Simulation summary

When GaNa₂K₃Br₆ (No. 12) is calculated with r2SCAN+rVV10, the electron effective mass along the b axis is 0.40 m0, the conduction-band effective mass at 3° from the normal to the (001) plane is 1.1 m0 and the electron mass 3° off the a-axis is 4.7 m0.